Simulation summary

We ran DFT-r2SCAN on a Ga atom (bonded to 4 O; 3.78 Å from the defect) at interstitial H (charge -1; as H on metal; nearest metals In at 1.9 Å, Ga at 1.9 Å, Zn at 2.0 Å, Ga at 3.1 Å and Ga at 3.3 Å) in amorphous multicomponent oxide with In, Ga and Zn cations in a mole ratio of 1:3:2 (remark: not checked against measurements; a learned potential made the glass; usually not the lowest form at this charge; without the cell's charged background, about 0.2 eV higher per unit of positive charge; with the core hole its sign may differ) and found that its initial-state Ga 1s binding energy relative to the average for gallium in the defect-free film is 0.28 eV and its initial-state ΔBE(Ga 1s) vs. the same atom without the defect is -0.06 eV. When a Ga atom (bonded to 4 O; 3.71 Å from the defect) at interstitial H (charge -1; as H on metal; nearest metals Ga at 1.6 Å, Zn at 2.1 Å, Zn at 2.8 Å, Ga at 2.9 Å and Zn at 3.5 Å) in amorphous Ga-Zn-O with Ga:Zn = 2:1 is calculated with DFT-r2SCAN (remark: not checked against measurements; a learned potential made the glass; usually not the lowest form at this charge; includes a lasting rearrangement of the glass; without the cell's charged background, about 0.2 eV higher per unit of positive charge; with the core hole its sign may differ), the initial-state Ga 1s binding energy relative to the average for gallium in the defect-free film is -0.47 eV and the initial-state ΔBE(Ga 1s) vs. the same atom without the defect is 0.00 eV. We ran DFT-r2SCAN on a Ga atom (neighbours O at 1.81, 1.81, 1.83 and 1.85 Å; nearest metal Ga at 2.83 Å) in amorphous multicomponent oxide with In, Ga and Zn cations in a mole ratio of 1:4:1 (sample 8, generated by quenching, no defect introduced) (remark: not checked against measurements; a learned potential made the glass) and found that its initial-state Ga 1s binding energy relative to the average for gallium in the defect-free film is 0.02 eV. When a Ga atom (bonded to 4 O; to 5 O without the defect; 2.50 Å from the defect) at interstitial H (charge +1; as a hydroxyl; nearest metals Ga at 2.5 Å, Ga at 2.5 Å, In at 2.8 Å, In at 2.8 Å and Ga at 3.2 Å) in InGaZnO4 in the amorphous state is calculated with DFT-r2SCAN (remark: not checked against measurements; a learned potential made the glass; includes a lasting rearrangement of the glass; without the cell's charged background, about 0.2 eV higher per unit of positive charge; with the core hole its sign may differ), the initial-state Ga 1s binding energy relative to the average for gallium in the defect-free film is 0.07 eV and the initial-state ΔBE(Ga 1s) vs. the same atom without the defect is 0.32 eV. We ran DFT-r2SCAN on a Ga atom (bonded to 4 O; 3.97 Å from the defect) at an O vacancy (charge +2; the missing O was bonded to 3 In and 1 Zn; nearest metals In at 2.3 Å, In at 2.3 Å, Zn at 2.5 Å, In at 2.5 Å and Ga at 3.4 Å) in amorphous In-Ga-Zn oxide (In:Ga:Zn = 3:2:1) (remark: not checked against measurements; a learned potential made the glass; includes a lasting rearrangement of the glass; without the cell's charged background, about 0.2 eV higher per unit of positive charge; with the core hole its sign may differ) and found that its initial-state Ga 1s binding energy relative to the average for gallium in the defect-free film is -0.33 eV and its initial-state ΔBE(Ga 1s) vs. the same atom without the defect is -0.23 eV. When a Ga atom (bonded to 5 O; 2.57 Å from the defect) at interstitial H (charge -1; as a hydroxyl; nearest metals Ga at 2.6 Å, Ga at 2.6 Å, Ga at 2.8 Å, Ga at 2.8 Å and In at 3.0 Å) in amorphous In-Ga oxide (In:Ga = 1:5) is calculated with DFT-r2SCAN (remark: not checked against measurements; a learned potential made the glass; the structure isn't a minimum in HSE06; metals trap two of the electrons, and in HSE06 such forms are almost never as stable as charge +1; includes a lasting rearrangement of the glass; without the cell's charged background, about 0.2 eV higher per unit of positive charge; with the core hole its sign may differ), the initial-state Ga 1s binding energy relative to the average for gallium in the defect-free film is -0.08 eV and the initial-state ΔBE(Ga 1s) vs. the same atom without the defect is 0.43 eV. We ran DFT-r2SCAN on a Ga atom (bonded to 5 O; to 4 O without the defect; 2.76 Å from the defect) at interstitial H (charge -1; as a hydroxyl; nearest metals Zn at 2.3 Å, In at 2.6 Å, Ga at 2.8 Å, In at 2.9 Å and Zn at 3.0 Å) in amorphous multicomponent oxide with In, Ga and Zn cations in a mole ratio of 5:1:3 (remark: not checked against measurements; a learned potential made the glass; it may ionize in a larger cell; metals trap two of the electrons, and in HSE06 such forms are almost never as stable as charge +1; without the cell's charged background, about 0.2 eV higher per unit of positive charge; with the core hole its sign may differ) and found that its initial-state Ga 1s binding energy relative to the average for gallium in the defect-free film is -0.29 eV and its initial-state ΔBE(Ga 1s) vs. the same atom without the defect is -0.40 eV. When a Ga atom (bonded to 4 O; 3.10 Å from the defect) at an O vacancy (charge +2; the missing O was bonded to 2 Ga and 1 Zn; nearest metals Ga at 2.5 Å, Zn at 2.7 Å, Ga at 2.7 Å, Ga at 2.9 Å and Ga at 3.1 Å) in amorphous multicomponent oxide with In, Ga and Zn cations in a mole ratio of 1:2:1 is calculated with DFT-r2SCAN (remark: not checked against measurements; a learned potential made the glass; without the cell's charged background, about 0.2 eV higher per unit of positive charge; with the core hole its sign may differ), the initial-state Ga 1s binding energy relative to the average for gallium in the defect-free film is 0.00 eV and the initial-state ΔBE(Ga 1s) vs. the same atom without the defect is 0.19 eV. When a Ga atom (bonded to 5 O; 3.57 Å from the defect) at interstitial H (charge -1; as H on metal; nearest metals In at 1.8 Å, Ga at 2.3 Å, Ga at 2.5 Å, In at 3.0 Å and In at 3.1 Å) in amorphous In-Ga-O with In:Ga = 1:2 is calculated with DFT-r2SCAN (remark: not checked against measurements; a learned potential made the glass; usually not the lowest form at this charge; without the cell's charged background, about 0.2 eV higher per unit of positive charge; with the core hole its sign may differ), the initial-state Ga 1s binding energy relative to the average for gallium in the defect-free film is -0.17 eV and the initial-state ΔBE(Ga 1s) vs. the same atom without the defect is -0.04 eV. When a Ga atom (bonded to 4 O; 2.57 Å from the defect) at interstitial H (charge -1; as a hydroxyl; nearest metals Ga at 2.6 Å, Ga at 2.6 Å, Ga at 2.8 Å, Ga at 3.4 Å and Zn at 3.4 Å) in amorphous multicomponent oxide with In, Ga and Zn cations in a mole ratio of 2:3:1 is calculated with DFT-r2SCAN (remark: not checked against measurements; a learned potential made the glass; it may ionize in a larger cell; metals trap two of the electrons, and in HSE06 such forms are almost never as stable as charge +1; without the cell's charged background, about 0.2 eV higher per unit of positive charge; with the core hole its sign may differ), the initial-state Ga 1s binding energy relative to the average for gallium in the defect-free film is 0.68 eV and the initial-state ΔBE(Ga 1s) vs. the same atom without the defect is 0.13 eV. When a Ga atom (bonded to 5 O; 3.43 Å from the defect) at interstitial H (charge -1; as H on metal; nearest metals Ga at 1.6 Å, Ga at 1.8 Å, Ga at 2.8 Å, Ga at 2.9 Å and Ga at 3.0 Å) in Ga2O3 in the amorphous state is calculated with DFT-r2SCAN (remark: not checked against measurements; a learned potential made the glass; usually not the lowest form at this charge; without the cell's charged background, about 0.2 eV higher per unit of positive charge; with the core hole its sign may differ), the initial-state Ga 1s binding energy relative to the average for gallium in the defect-free film is -0.39 eV and the initial-state ΔBE(Ga 1s) vs. the same atom without the defect is -0.08 eV. When a Ga atom (bonded to 5 O; 2.24 Å from the defect) at interstitial H (charge +1; as a hydroxyl; nearest metals Ga at 2.2 Å, In at 2.6 Å, In at 2.6 Å, In at 2.7 Å and In at 2.7 Å) in amorphous In-Ga-O with In:Ga = 3:1 is calculated with DFT-r2SCAN (remark: not checked against measurements; a learned potential made the glass; without the cell's charged background, about 0.2 eV higher per unit of positive charge; with the core hole its sign may differ), the initial-state Ga 1s binding energy relative to the average for gallium in the defect-free film is -0.02 eV and the initial-state ΔBE(Ga 1s) vs. the same atom without the defect is 0.29 eV.